Calculations on a tetragonal GeO2(100)/hexagonal BaAgP(10-10) junction with r²SCAN+rVV10 yield a W_sep of 0.74 J/m^2, a shortest interatomic distance across the interface of 2.34 Å and an interface dipole potential step ΔV of 2.22 eV.